Simulation summary

* P21/c ZrO2 with 9.38% of the cations replaced by Cd, charge-balanced by O vacancies at 4.69% site concentration, zero stress, one Zr29Cd3O61 special quasirandom structure (SQS): r2SCAN+rVV10 (remark: not checked against measurements) shortest pseudocubic lattice parameter 5.168 Å, pseudocubic lattice parameter bpc, with apc ≤ bpc ≤ cpc 5.185 Å, pseudocubic long-axis length 5.323 Å
* zirconium-doped HfO2 in the monoclinic P21/c structure (75% of cation sites, layer-by-layer filling of adjoining cation planes perpendicular to the ferroelectric phase's a axis), fully relaxed Zr24Hf8O64 supercell: PBEsol shortest pseudocubic lattice parameter 5.119 Å, pseudocubic lattice parameter bpc, with apc ≤ bpc ≤ cpc 5.202 Å, pseudocubic long-axis length 5.289 Å
* (Al, Ta) co-doped monoclinic HfO2 (P21/c) with 12.5% Al and 12.5% Ta on the cation sites, zero stress, one Hf24Al4Ta4O64 special quasirandom structure (SQS): LDA (remark: not checked against measurements) shortest pseudocubic lattice parameter 4.992 Å, pseudocubic lattice parameter bpc, with apc ≤ bpc ≤ cpc 5.040 Å, pseudocubic long-axis length 5.208 Å
* (Ga, Nb) co-doped monoclinic ZrO2 (P21/c) with 6.25% Ga and 6.25% Nb on the cation sites, zero stress, one Zr28Ga2Nb2O64 special quasirandom structure (SQS): r2SCAN+rVV10 (remark: not checked against measurements) shortest pseudocubic lattice parameter 5.110 Å, pseudocubic lattice parameter bpc, with apc ≤ bpc ≤ cpc 5.178 Å, pseudocubic long-axis length 5.308 Å